Computed values

| compound | symmetry | case | theory | computed direct band gap [eV] |
|---|---|---|---|---|
| cubic ordered BaS0.75Se0.25 | Pm-3m | on the lattice of Sr4S3Se | WC | 1.586 |
| rhombohedral GaCdAsS | R3m | -1% biaxial strain in the (0001) plane | HSE12 | 1.746 |
| hexagonal CuBiO2 | P63/mmc | on the lattice of YCuO2 | evGW0@r²SCAN | 2.259 |
| Cs3Li3P2 | R-3m | - | BLYP | 1.486 |